Calculated properties

## AlInLi₂SeS₃ (P1), (001) in-plane biaxial strain of +1.6%
HSE06 results
d_max from Li to its first coordination shell: 2.586 Å
relative change in the (001) interplanar spacing: -1.961 %

## Li2O (Pnma), +1.2% biaxial strain in the (001) plane
r2SCAN results
d_max from Li to its first coordination shell: 2.104 Å
relative change in the (001) interplanar spacing: -0.596 %